Relaxed structures from a DFT study of K on Hf's site in HfZrO4 (P-1)

They can include metastable forms and reference structures, such as a clean host or a free molecule. Learned potentials proposed many of the starting structures, and made any amorphous part.

A periodic cell (Hf23KO96Zr24, charge -1), relaxed in r2SCAN with forces of up to 0.11 eV/Å left:
144
Lattice="4.2063 -10.4216 -5.2528 -4.2767 -10.3946 5.2606 -6.9153 -0.0147 -10.4522" pbc="T T T"
Zr -3.57 -10.614 -14.19
O -2.539 -9.215 -12.785
O -4.351 -11.353 -12.263
O -4.483 -6.201 -12.278
Zr -1.036 -10.26 -11.847
Hf -3.198 -12.837 -11.543
Hf -3.157 -7.59 -11.532
O -4.874 -13.924 -11.232
O -4.859 -8.718 -11.222
O -6.724 -11.686 -10.551
O -6.68 -1.385 -10.553
O -1.62 -11.711 -10.539
O -6.731 -6.512 -10.546
O -2.039 -9.151 -10.257
O -3.902 -6.935 -9.654
O -3.914 -12.166 -9.633
Hf -5.62 -8.031 -9.37
Hf -0.476 -8.021 -9.364
Hf -5.602 -2.85 -9.357
Hf -5.649 -13.227 -9.337
K -5.579 -18.331 -9.21
Zr -7.901 -15.847 -8.908
Zr -2.703 -15.802 -8.917
Zr -7.86 -10.634 -8.909
Zr -2.719 -10.65 -8.896
Zr -7.851 -5.452 -8.912
Zr -2.672 -5.443 -8.935
O -4.486 -14.769 -8.652
O 0.689 -9.55 -8.693
O -4.415 -4.358 -8.664
O -4.408 -9.519 -8.643
O -1.115 -11.773 -7.955
O -1.086 -6.574 -7.951
O -6.221 -6.525 -7.953
O -6.246 -11.724 -7.946
O -6.183 -1.351 -7.942
O -6.465 -16.771 -7.705
O -6.779 -14.193 -7.716
O -1.593 -14.239 -7.699
O -1.593 -9.058 -7.698
O -6.695 -9.026 -7.732
O -6.737 -3.848 -7.708
O -8.62 -11.421 -7.085
O 1.687 -11.313 -7.065
O -3.448 -16.464 -6.995
O -3.415 -11.284 -6.996
O -8.586 -6.178 -6.985
O -3.351 -6.045 -7.011
Zr -5.138 -10.171 -6.754
Zr -5.093 -4.949 -6.751
Zr -5.208 -15.409 -6.726
Zr -0.024 -10.191 -6.745
Hf -2.308 -18.009 -6.34
Hf -7.422 -12.824 -6.302
Hf -2.252 -12.807 -6.29
Hf -2.218 -7.592 -6.301
Hf -7.214 -7.508 -6.288
O -4.066 -19.068 -6.12
O 1.123 -8.66 -6.054
O -3.955 -3.392 -6.06
O -9.116 -13.926 -5.977
O -3.983 -13.845 -6.028
O -8.818 -8.89 -5.987
O -3.92 -8.664 -6.035
O -5.579 -6.459 -5.407
O -5.825 -16.915 -5.257
O -0.727 -16.9 -5.348
O -5.833 -11.692 -5.345
O -0.69 -11.688 -5.329
O -0.663 -6.459 -5.335
O -6.294 -14.356 -5.099
O -1.172 -14.338 -5.091
O -6.195 -9.129 -5.134
O -1.16 -9.131 -5.092
O -6.244 -3.908 -5.09
O -1.166 -3.887 -5.135
O -8.76 -9.927 -4.932
O -3.017 -1.672 -4.49
O -3.03 -17.384 -4.431
O -3.016 -12.146 -4.398
O 2.109 -12.134 -4.432
O -7.73 -6.951 -4.424
O -2.958 -6.951 -4.394
O 2.097 -6.958 -4.433
O -8.103 -12.246 -4.347
Hf -4.723 -13.24 -4.14
Hf 0.405 -13.225 -4.126
Hf -4.698 -7.983 -4.131
Hf 0.411 -8.025 -4.131
Hf -4.683 -2.807 -4.112
Zr -6.912 -10.651 -3.822
Zr -1.842 -15.861 -3.699
Zr -1.82 -10.627 -3.695
Zr -1.796 -5.41 -3.712
O -3.576 -14.747 -3.432
O 1.568 -14.738 -3.417
O -3.552 -9.515 -3.418
O 1.589 -9.53 -3.422
O -3.527 -4.31 -3.429
O -5.39 -11.742 -2.753
O -0.26 -16.979 -2.747
O -0.249 -11.771 -2.717
O -0.257 -6.565 -2.728
O -5.324 -6.544 -2.695
O -0.764 -19.461 -2.541
O -0.75 -14.263 -2.481
O -5.871 -14.223 -2.48
O -0.725 -9.061 -2.479
O -5.907 -9.045 -2.531
O -0.734 -3.835 -2.501
O -7.74 -11.151 -1.92
O -2.587 -16.5 -1.806
O -2.57 -11.282 -1.799
O -2.531 -6.069 -1.782
Zr -4.287 -15.377 -1.496
Zr 0.805 -15.398 -1.493
Zr -4.286 -10.164 -1.526
Zr 0.869 -10.191 -1.511
Zr -4.254 -4.986 -1.479
Zr 0.843 -4.992 -1.515
Hf -1.384 -18.019 -1.057
Hf -1.375 -12.783 -1.071
Hf -6.534 -12.721 -1.113
Hf -1.369 -7.593 -1.076
Hf -1.357 -2.391 -1.069
O -3.094 -13.868 -0.786
O -3.08 -8.684 -0.777
O -3.065 -3.463 -0.771
O 0.006 -16.75 -0.166
O -4.961 -11.659 -0.12
O -0.453 -19.659 -0.014
O -0.305 -14.261 0.148
O -5.419 -9.115 0.102
O -0.282 -9.121 0.126
O -0.272 -3.954 0.131
O -2.172 -12.081 0.776
O -2.138 -6.924 0.809
Hf -3.859 -13.2 1.099
Hf -3.843 -8.022 1.117
Zr -6.057 -10.593 1.547
O -2.698 -14.691 1.831
O -2.626 -9.463 1.901
O -4.479 -11.738 2.528
Zr -3.393 -10.236 3.796

A periodic cell (Hf23KO96Zr24, charge +1), relaxed in r2SCAN with forces of up to 0.11 eV/Å left:
144
Lattice="4.2063 -10.4216 -5.2528 -4.2767 -10.3946 5.2606 -6.9153 -0.0147 -10.4522" pbc="T T T"
Zr -3.532 -10.561 -14.189
O -2.452 -9.162 -12.834
O -4.475 -6.211 -12.303
O -4.301 -11.279 -12.241
Zr -1.017 -10.258 -11.848
Hf -3.137 -7.588 -11.561
Hf -3.199 -12.806 -11.544
O -4.93 -13.783 -11.288
O -4.829 -8.713 -11.24
O -6.734 -11.675 -10.561
O -6.716 -6.507 -10.558
O -1.611 -11.688 -10.524
O -6.656 -1.359 -10.547
O -2.028 -9.132 -10.262
O -4.388 -15.86 -9.797
O -3.891 -6.913 -9.682
O -3.895 -12.181 -9.598
Hf -5.708 -13.1 -9.395
Hf -5.579 -8.031 -9.424
Hf -0.468 -8.011 -9.361
Hf -5.603 -2.828 -9.354
K -5.102 -18.19 -8.981
Zr -7.898 -15.863 -8.927
Zr -2.513 -15.709 -8.867
Zr -7.899 -10.615 -8.932
Zr -2.696 -10.632 -8.893
Zr -7.839 -5.438 -8.933
Zr -2.693 -5.429 -8.917
O -4.467 -14.796 -8.764
O 0.706 -9.517 -8.68
O -4.396 -9.519 -8.646
O -4.428 -4.332 -8.616
O -6.266 -11.674 -7.969
O -6.18 -6.54 -7.963
O -1.11 -11.78 -7.937
O -1.128 -6.567 -7.947
O -6.172 -1.349 -7.933
O -6.683 -9.039 -7.786
O -6.45 -16.752 -7.727
O -1.61 -14.252 -7.685
O -6.661 -14.16 -7.709
O -1.598 -9.057 -7.695
O -6.747 -3.859 -7.678
O -3.518 -16.597 -7.212
O -8.6 -11.372 -7.07
O 1.685 -11.319 -7.075
O -3.406 -11.269 -6.981
O -8.566 -6.263 -6.996
O -3.432 -6.07 -6.999
Zr -5.119 -10.192 -6.763
Zr -5.232 -15.439 -6.674
Zr -0.013 -10.178 -6.735
Zr -5.118 -4.923 -6.734
Hf -7.189 -7.611 -6.477
Hf -2.294 -18.009 -6.317
Hf -7.421 -12.812 -6.312
Hf -2.233 -12.79 -6.265
Hf -2.234 -7.585 -6.305
O -4.042 -19.077 -6.108
O -3.957 -13.896 -6.075
O -3.933 -3.397 -6.058
O -9.089 -13.927 -5.969
O 1.136 -8.672 -6.035
O -3.992 -8.623 -6.034
O -8.834 -8.772 -5.879
O -5.818 -11.686 -5.36
O -5.819 -16.9 -5.267
O -0.718 -16.883 -5.338
O -0.674 -11.673 -5.313
O -5.968 -6.484 -5.258
O -0.699 -6.457 -5.341
O -6.292 -14.352 -5.085
O -1.141 -14.315 -5.077
O -6.277 -9.086 -5.126
O -1.187 -9.114 -5.097
O -6.186 -3.862 -5.076
O -1.163 -3.878 -5.128
O -8.782 -9.893 -4.905
O -3.06 -17.308 -4.487
O 2.06 -6.909 -4.464
O -3 -1.636 -4.509
O -8.1 -12.233 -4.364
O -3.021 -12.145 -4.417
O 2.139 -12.11 -4.418
O -3.024 -6.903 -4.418
Hf -4.714 -13.248 -4.139
Hf 0.451 -13.223 -4.092
Hf -4.689 -8.019 -4.117
Hf 0.405 -8.015 -4.142
Hf -4.632 -2.753 -4.117
Zr -6.904 -10.671 -3.817
Zr -1.81 -15.839 -3.673
Zr -1.803 -10.631 -3.697
Zr -1.797 -5.396 -3.714
O 1.599 -14.752 -3.387
O -3.556 -14.726 -3.422
O -3.558 -9.521 -3.425
O 1.611 -9.496 -3.42
O -3.537 -4.29 -3.405
O -5.378 -11.75 -2.76
O -0.238 -16.969 -2.726
O -0.235 -11.767 -2.712
O -0.262 -6.553 -2.739
O -5.299 -6.545 -2.688
O -0.753 -19.453 -2.536
O -0.713 -14.278 -2.453
O -5.866 -14.23 -2.477
O -0.724 -9.058 -2.499
O -5.915 -9.035 -2.537
O -0.726 -3.824 -2.5
O -7.728 -11.156 -1.93
O -2.6 -16.522 -1.828
O -2.565 -11.292 -1.81
O -2.526 -6.07 -1.786
Zr -4.279 -15.379 -1.496
Zr -4.27 -10.166 -1.514
Zr 0.878 -10.177 -1.54
Zr 0.859 -4.983 -1.526
Zr 0.879 -15.418 -1.419
Zr -4.194 -4.967 -1.437
Hf -1.38 -12.805 -1.086
Hf -6.51 -12.72 -1.115
Hf -1.355 -7.593 -1.083
Hf -1.331 -2.361 -1.06
Hf -1.363 -18.011 -1.043
O -3.088 -13.878 -0.775
O -3.064 -8.693 -0.767
O -3.023 -3.462 -0.74
O 0.022 -16.786 -0.138
O -4.943 -11.647 -0.115
O -0.415 -19.619 0.004
O -5.41 -9.094 0.105
O -0.261 -9.116 0.099
O -0.248 -3.94 0.136
O -0.295 -14.268 0.167
O -2.17 -12.073 0.773
O -2.125 -6.906 0.793
Hf -3.856 -13.194 1.112
Hf -3.831 -7.996 1.126
Zr -6.033 -10.571 1.563
O -2.668 -14.659 1.848
O -2.597 -9.403 1.943
O -4.457 -11.716 2.544
Zr -3.377 -10.194 3.825

A periodic cell (Hf23KO96Zr24, charge -2, atomic moments summing to 0.9 μB), relaxed in r2SCAN:
144
Lattice="4.2063 -10.4216 -5.2528 -4.2767 -10.3946 5.2606 -6.9153 -0.0147 -10.4522" pbc="T T T"
Zr -3.541 -10.573 -14.186
O -2.619 -9.171 -12.825
O -4.358 -11.326 -12.256
O -4.462 -6.179 -12.271
Zr -0.903 -10.202 -12.033
Hf -3.167 -12.794 -11.558
Hf -3.143 -7.614 -11.557
O -4.882 -13.874 -11.256
O -4.886 -8.691 -11.253
O -6.722 -11.68 -10.556
O -1.576 -11.704 -10.581
O -6.728 -6.496 -10.554
O -6.63 -1.312 -10.553
O -2.026 -9.13 -10.307
O -3.898 -6.948 -9.656
O -3.889 -12.168 -9.635
Hf -5.637 -13.219 -9.355
Hf -5.604 -8.045 -9.387
Hf -0.472 -8.033 -9.379
Hf -5.596 -2.824 -9.367
K -5.537 -18.266 -9.321
Zr -7.893 -15.843 -8.904
Zr -2.662 -15.71 -8.853
Zr -7.867 -10.645 -8.934
Zr -2.685 -10.632 -8.949
Zr -2.684 -5.456 -8.934
Zr -7.841 -5.433 -8.916
O -4.486 -14.804 -8.688
O 0.692 -9.562 -8.694
O -4.405 -9.536 -8.662
O -4.429 -4.358 -8.652
O -1.106 -11.767 -7.964
O -6.243 -11.746 -7.959
O -6.248 -6.581 -7.967
O -1.114 -6.582 -7.945
O -6.234 -1.4 -7.936
O -6.702 -9.088 -7.779
O -6.446 -16.782 -7.726
O -6.762 -14.199 -7.712
O -1.607 -14.231 -7.706
O -1.603 -9.062 -7.714
O -6.734 -3.866 -7.706
O -3.466 -16.484 -7.028
O -8.568 -11.307 -7.014
O -3.403 -11.278 -7.011
O 1.711 -11.272 -7.036
O -8.54 -6.056 -6.97
O -3.427 -6.098 -7.014
Zr -0.02 -10.182 -6.751
Zr -5.136 -4.959 -6.754
Zr -5.231 -15.414 -6.717
Zr -5.151 -10.217 -6.745
Hf -7.383 -7.661 -6.421
Hf -2.286 -17.999 -6.327
Hf -7.409 -12.795 -6.297
Hf -2.261 -12.786 -6.287
O -9.039 -8.683 -6.293
Hf -2.253 -7.609 -6.3
O 1.112 -8.636 -6.069
O -4.006 -19.058 -6.046
O -9.12 -13.899 -6.003
O -3.973 -13.864 -6.039
O -3.962 -8.68 -6.024
O -3.931 -3.474 -6.026
O -5.82 -16.906 -5.263
O -0.714 -16.891 -5.344
O -5.809 -11.732 -5.347
O -0.688 -11.679 -5.334
O -5.728 -6.498 -5.349
O -0.7 -6.484 -5.337
O -6.261 -9.189 -5.151
O -6.303 -14.367 -5.095
O -1.156 -14.329 -5.102
O -1.177 -9.136 -5.104
O -6.251 -3.912 -5.093
O -1.132 -3.94 -5.107
O -3.024 -17.354 -4.426
O -8.102 -12.242 -4.373
O -3.009 -12.155 -4.399
O 2.136 -12.129 -4.431
O -7.568 -7.003 -4.45
O -3.016 -6.956 -4.395
O 2.093 -6.954 -4.431
O -2.942 -1.771 -4.387
Hf -4.738 -13.233 -4.138
Hf 0.425 -13.202 -4.143
Hf -4.756 -8.035 -4.128
Hf 0.407 -8.024 -4.144
Hf -4.671 -2.781 -4.135
Zr -1.831 -15.842 -3.699
Zr -6.965 -10.656 -3.671
Zr -1.823 -10.625 -3.695
Zr -1.817 -5.429 -3.704
O 1.557 -14.741 -3.458
O 1.564 -9.545 -3.452
O -3.57 -14.741 -3.427
O -8.667 -9.798 -3.376
O -3.563 -9.543 -3.432
O -3.553 -4.338 -3.421
O -0.252 -16.967 -2.752
O -5.327 -11.79 -2.699
O -0.245 -11.769 -2.725
O -0.26 -6.569 -2.733
O -5.324 -6.53 -2.684
O -0.772 -19.438 -2.56
O -5.875 -14.271 -2.474
O -0.747 -14.252 -2.486
O -0.737 -9.055 -2.495
O -5.859 -9.037 -2.499
O -0.732 -3.838 -2.493
O -2.586 -16.498 -1.81
O -2.536 -11.261 -1.767
O -2.511 -6.047 -1.752
O -7.609 -11.3 -1.687
Zr -4.281 -15.4 -1.499
Zr 0.823 -15.371 -1.507
Zr -4.279 -10.18 -1.509
Zr 0.867 -10.191 -1.532
Zr -4.225 -4.97 -1.471
Zr 0.851 -4.988 -1.516
Hf -1.375 -18.007 -1.059
Hf -6.469 -12.803 -1.053
Hf -1.375 -12.797 -1.068
Hf -1.36 -7.6 -1.076
Hf -1.32 -2.354 -1.065
O -3.102 -13.867 -0.793
O -3.104 -8.631 -0.829
O -3.052 -3.425 -0.796
O -0.015 -16.708 -0.185
O -4.92 -11.675 -0.08
O -0.465 -19.627 -0.023
O -0.294 -14.25 0.149
O -5.416 -9.12 0.104
O -0.291 -9.124 0.108
O -0.261 -3.922 0.131
O -2.128 -12.162 0.822
O -2.107 -6.96 0.845
Hf -3.854 -13.211 1.122
Hf -3.841 -8.017 1.099
Zr -6.046 -10.607 1.55
O -2.717 -9.596 1.717
O -2.699 -14.715 1.827
O -4.481 -11.752 2.535
Zr -3.393 -10.134 3.737

A periodic cell (Hf11KO48Zr12, charge +1), relaxed in HSE06:
72
Lattice="-6.0065 5.1987 -5.2178 -6.0416 -5.2094 -5.2139 -3.3502 0.0228 10.493" pbc="T T T"
O -8.645 -0.76 -7.196
Zr -10.369 0.121 -6.556
Hf -7.383 -2.377 -6.297
Hf -7.335 2.789 -6.291
O -9.095 1.707 -6.065
O -11.014 -1.326 -5.28
O -6.425 -3.995 -5.219
O -6.255 1.289 -5.06
O -11.353 1.246 -4.972
O -8.257 -1.642 -4.528
O -8.104 3.562 -4.483
Hf -9.85 -2.834 -4.111
Hf -9.732 2.377 -4.133
Zr -6.919 -0.286 -3.71
Zr -12.105 -0.248 -3.608
O -8.541 0.925 -3.349
O -10.521 -1.388 -2.708
O -5.308 3.92 -2.712
O -5.506 -1.149 -2.484
O -10.853 1.307 -2.458
O -5.723 1.419 -2.463
O -5.786 -3.969 -2.326
O -2.581 -1.01 -1.977
O -7.831 -1.106 -1.889
O -12.786 -0.933 -1.759
O -7.695 4.237 -1.831
Zr -9.315 0.145 -1.506
Zr -4.288 0.155 -1.43
Zr -14.451 0.223 -1.301
Hf -6.447 -2.407 -1.052
Hf -6.509 2.793 -1.076
O -3.102 1.735 -0.868
O -8.089 -3.597 -0.656
O -8.152 1.632 -0.691
O -10.03 -1.272 -0.077
O -4.871 -1.3 -0.023
O -5.382 1.229 0.186
O -10.487 1.308 0.205
O -13.01 0.526 0.4
O -7.232 -1.656 0.777
O -7.287 3.529 0.814
O -12.273 -1.88 0.928
Hf -8.878 -2.803 1.155
Hf -8.889 2.321 1.21
Zr -11.092 -0.289 1.488
Zr -0.834 -0.107 1.513
Zr -6.017 -0.246 1.594
O -7.706 0.854 1.935
O -2.566 0.972 1.895
O -7.679 -4.194 2.05
O -4.387 -1.364 2.535
O -9.594 -1.348 2.526
O -9.492 3.872 2.619
O -10.052 -3.837 2.764
O -10.073 1.331 2.783
O -4.918 1.289 2.803
O -6.776 -1.087 3.476
Zr -3.29 0.246 3.744
Zr -8.427 0.184 3.861
Hf -5.377 -2.439 4.04
Hf -5.578 2.774 4.183
O -7.341 1.807 4.446
O -7.024 -3.585 4.676
O -9.314 -1.184 5.116
O -4.154 -1.305 5.246
O -9.112 3.911 5.209
O -4.372 1.293 5.379
O -6.796 -0.26 5.966
Hf -8.094 2.493 6.36
K -7.478 -2.57 6.807
Zr -4.919 -0.105 6.877
O -6.873 0.774 6.963

A periodic cell (Hf11KO48Zr12, charge -1), relaxed in HSE06 with forces of up to 0.46 eV/Å left:
72
Lattice="-6.0065 5.1987 -5.2178 -6.0416 -5.2094 -5.2139 -3.3502 0.0228 10.493" pbc="T T T"
O -8.635 -0.709 -7.188
Zr -10.378 0.167 -6.559
Hf -7.405 -2.364 -6.318
Hf -7.378 2.817 -6.281
O -9.14 1.754 -6.064
O -10.974 -1.263 -5.257
O -6.456 -4.011 -5.233
O -6.28 1.316 -5.083
O -11.388 1.278 -4.96
O -8.204 -1.659 -4.469
O -8.095 3.501 -4.4
Hf -9.84 -2.814 -4.095
Hf -9.804 2.417 -4.083
K -4.646 -2.673 -3.985
Zr -6.94 -0.227 -3.688
Zr -12.089 -0.22 -3.58
O -8.612 0.909 -3.384
O -10.513 -1.35 -2.683
O -5.255 3.91 -2.708
O -5.512 -1.127 -2.471
O -5.831 1.433 -2.479
O -10.887 1.374 -2.423
O -5.843 -3.976 -2.29
O -12.843 -0.994 -1.778
O -7.821 -1.022 -1.842
O -7.619 4.298 -1.832
O -2.522 -0.826 -1.739
Zr -9.352 0.217 -1.493
Zr -4.272 0.222 -1.477
Zr -14.523 0.19 -1.352
Hf -6.484 2.821 -1.061
Hf -6.463 -2.359 -1.031
O -3.145 1.853 -0.839
O -8.144 -3.521 -0.684
O -8.121 1.679 -0.734
O -10.056 -1.277 -0.089
O -4.895 -1.269 -0.006
O -10.404 1.273 0.164
O -5.377 1.266 0.176
O -12.991 0.512 0.367
O -7.256 -1.66 0.818
O -7.208 3.511 0.836
O -12.28 -1.857 0.917
Hf -8.932 -2.829 1.158
Hf -8.915 2.423 1.162
Zr -11.125 -0.247 1.451
Zr -0.833 -0.163 1.508
Zr -6.04 -0.215 1.596
O -2.571 0.942 1.832
O -7.726 0.92 1.896
O -7.72 -4.243 1.99
O -9.616 -1.31 2.486
O -4.433 -1.306 2.547
O -9.54 3.899 2.608
O -10.041 -3.794 2.773
O -4.91 1.335 2.781
O -10.1 1.373 2.762
O -6.809 -0.966 3.486
Zr -3.274 0.251 3.729
Zr -8.527 0.247 3.767
Hf -5.419 -2.293 4.215
Hf -5.584 2.776 4.183
O -7.021 -3.681 4.534
O -7.285 1.68 4.51
O -3.773 -1.253 5.076
O -9.336 -1.116 5.072
O -9.124 3.894 5.203
O -4.443 1.268 5.379
O -5.921 -1.725 6.084
Hf -8.042 2.396 6.4
Zr -5.116 -0.154 6.845
O -6.908 0.823 7.087

A periodic cell (Hf11KO48Zr12, charge -3), relaxed in HSE06 with forces of up to 0.19 eV/Å left:
72
Lattice="-6.0065 5.1987 -5.2178 -6.0416 -5.2094 -5.2139 -3.3502 0.0228 10.493" pbc="T T T"
O -8.507 -0.895 -6.945
Zr -10.238 0.218 -6.755
Hf -7.335 -2.41 -6.275
Hf -7.326 2.848 -6.28
O -9.068 1.767 -6.021
O -10.935 -1.259 -5.308
O -6.459 -4.064 -5.245
O -6.264 1.342 -5.072
O -11.363 1.293 -5.028
O -8.065 3.489 -4.394
O -8.106 -1.782 -4.342
Hf -9.835 -2.821 -4.116
Hf -9.8 2.403 -4.099
Zr -12.052 -0.214 -3.668
Zr -6.926 -0.223 -3.665
O -8.621 0.883 -3.398
O -10.485 -1.356 -2.707
O -5.314 3.842 -2.704
O -5.489 -1.167 -2.49
O -10.908 1.335 -2.475
O -5.825 1.395 -2.48
O -5.96 -3.969 -2.313
O -12.769 -0.867 -1.752
O -7.771 -0.929 -1.767
O -2.51 -0.841 -1.778
O -7.641 4.308 -1.792
Zr -9.384 0.219 -1.481
Zr -4.259 0.212 -1.501
Zr -14.501 0.277 -1.465
Hf -6.466 -2.388 -1.056
Hf -6.453 2.834 -1.073
O -8.23 -3.443 -0.785
O -8.166 1.723 -0.778
O -3.109 1.797 -0.822
O -10.047 -1.28 -0.092
O -4.874 -1.263 -0.028
O -5.384 1.257 0.139
O -10.479 1.26 0.155
O -12.293 -1.824 0.881
O -7.209 -1.741 0.858
O -7.16 3.431 0.858
Hf -8.957 -2.808 1.117
Hf -8.942 2.417 1.111
Zr -0.832 -0.159 1.521
Zr -11.178 -0.229 1.604
Zr -6.036 -0.209 1.571
O -7.809 -4.4 1.735
O -7.762 0.876 1.814
O -2.636 0.852 1.794
O -12.88 0.623 1.885
O -9.551 -1.333 2.526
O -4.466 -1.346 2.541
O -9.549 3.875 2.566
O -10.05 -3.796 2.724
O -4.933 1.351 2.745
O -10.066 1.384 2.783
O -6.76 -0.809 3.481
Zr -3.323 0.224 3.721
Zr -8.516 0.258 3.747
O -7.258 -3.46 4.181
Hf -5.597 -2.377 4.169
Hf -5.572 2.819 4.162
O -7.31 1.763 4.446
O -3.8 -1.236 5.108
O -9.325 -1.069 5.09
O -9.058 3.949 5.181
O -4.489 1.273 5.343
O -5.996 -1.702 6.019
K -8.053 -2.69 6.409
Hf -8.035 2.413 6.379
Zr -5.101 -0.189 6.782
O -6.896 0.833 7.052

A periodic cell (Hf11KO48Zr12, charge -2, net moment 1 μB), relaxed in HSE06 with forces of up to 0.34 eV/Å left:
72
Lattice="-6.0065 5.1987 -5.2178 -6.0416 -5.2094 -5.2139 -3.3502 0.0228 10.493" pbc="T T T"
O -8.515 -0.91 -6.952
Zr -10.24 0.218 -6.765
Hf -7.318 2.853 -6.278
Hf -7.33 -2.391 -6.242
O -9.056 1.764 -6.03
O -10.956 -1.266 -5.311
O -6.422 -4.04 -5.226
O -6.266 1.349 -5.072
O -11.358 1.288 -5.046
O -8.064 3.512 -4.408
O -8.119 -1.762 -4.345
Hf -9.844 -2.807 -4.124
Hf -9.779 2.399 -4.128
Zr -12.067 -0.219 -3.686
Zr -6.92 -0.218 -3.662
O -8.609 0.895 -3.387
O -10.495 -1.351 -2.712
O -5.341 3.854 -2.703
O -5.486 -1.165 -2.494
O -10.911 1.321 -2.51
O -5.812 1.401 -2.476
O -5.946 -3.954 -2.336
O -7.765 -0.927 -1.762
O -2.526 -0.848 -1.796
O -7.685 4.307 -1.776
O -12.763 -0.861 -1.75
Zr -9.379 0.201 -1.484
Zr -4.277 0.214 -1.484
Zr -14.483 0.269 -1.442
Hf -6.453 -2.39 -1.065
Hf -6.477 2.835 -1.069
O -8.222 -3.442 -0.785
O -8.192 1.732 -0.77
O -3.097 1.781 -0.816
O -10.042 -1.295 -0.087
O -4.871 -1.258 -0.032
O -10.481 1.233 0.132
O -5.397 1.266 0.144
O -12.296 -1.833 0.887
O -7.192 -1.742 0.862
O -7.21 3.449 0.851
Hf -8.932 -2.785 1.114
Hf -8.953 2.379 1.134
Zr -0.831 -0.135 1.521
Zr -11.182 -0.241 1.602
Zr -6.03 -0.205 1.567
O -7.817 -4.391 1.751
O -7.758 0.868 1.823
O -2.639 0.875 1.814
O -12.87 0.635 1.884
O -4.451 -1.351 2.527
O -9.544 -1.333 2.537
O -9.545 3.892 2.577
O -10.053 -3.79 2.742
O -4.936 1.354 2.75
O -10.057 1.383 2.781
O -6.742 -0.823 3.497
Zr -3.326 0.26 3.703
Zr -8.506 0.254 3.758
Hf -5.582 -2.44 4.049
O -7.252 -3.45 4.192
Hf -5.577 2.823 4.167
O -7.309 1.764 4.447
O -3.96 -1.272 5.145
O -9.307 -1.065 5.108
O -9.051 3.953 5.188
O -4.471 1.273 5.355
O -5.79 -1.77 6.029
K -7.947 -2.628 6.413
Hf -8.048 2.423 6.378
Zr -5.064 -0.059 6.881
O -6.9 0.803 7.032

A periodic cell (Hf11KO48Zr12, net moment 1 μB), relaxed in HSE06 with forces of up to 0.22 eV/Å left:
72
Lattice="-6.0065 5.1987 -5.2178 -6.0416 -5.2094 -5.2139 -3.3502 0.0228 10.493" pbc="T T T"
O -8.619 -0.733 -7.19
Zr -10.375 0.151 -6.548
Hf -7.403 -2.372 -6.3
Hf -7.396 2.797 -6.277
O -9.132 1.734 -6.055
O -6.409 -4.012 -5.274
O -10.977 -1.281 -5.256
O -6.268 1.321 -5.079
O -11.382 1.268 -4.956
O -8.207 -1.647 -4.479
O -8.104 3.506 -4.416
Hf -9.842 -2.815 -4.097
Hf -9.807 2.412 -4.085
K -4.674 -2.644 -3.975
Zr -6.944 -0.216 -3.685
Zr -12.089 -0.217 -3.58
O -8.614 0.919 -3.365
O -10.53 -1.338 -2.676
O -5.244 3.924 -2.725
O -5.519 -1.113 -2.469
O -5.823 1.445 -2.477
O -10.904 1.375 -2.403
O -5.82 -3.98 -2.299
O -7.83 -1.045 -1.855
O -7.617 4.284 -1.853
O -12.87 -0.969 -1.766
O -2.528 -0.847 -1.776
Zr -14.655 0.136 -1.462
Zr -9.342 0.203 -1.489
Zr -4.271 0.223 -1.477
Hf -6.482 2.821 -1.062
Hf -6.459 -2.361 -1.033
O -3.124 1.83 -0.824
O -8.114 -3.555 -0.668
O -8.118 1.668 -0.722
O -12.965 1.361 -0.622
O -10.017 -1.295 -0.078
O -4.89 -1.28 -0.016
O -10.407 1.257 0.181
O -5.375 1.259 0.172
O -12.981 0.552 0.393
O -7.252 -1.659 0.807
O -7.219 3.525 0.838
O -12.291 -1.77 0.878
Hf -8.92 -2.844 1.134
Hf -8.891 2.396 1.155
Zr -11.007 -0.282 1.52
Zr -0.838 -0.172 1.504
Zr -6.032 -0.22 1.582
O -2.542 0.962 1.835
O -7.717 0.91 1.907
O -7.707 -4.209 2.033
O -9.571 -1.347 2.517
O -4.411 -1.299 2.532
O -9.572 3.884 2.572
O -10.083 -3.819 2.73
O -10.071 1.35 2.777
O -4.893 1.342 2.765
O -6.784 -0.991 3.482
Zr -3.264 0.26 3.715
Zr -8.485 0.242 3.795
Hf -5.352 -2.273 4.191
Hf -5.575 2.798 4.175
O -7.256 1.682 4.52
O -3.772 -1.258 5.068
O -9.332 -1.113 5.083
O -9.136 3.896 5.185
O -4.444 1.269 5.353
O -5.969 -1.726 6.019
Hf -8.042 2.411 6.393
Zr -5.163 -0.159 6.795
O -6.905 0.854 7.084
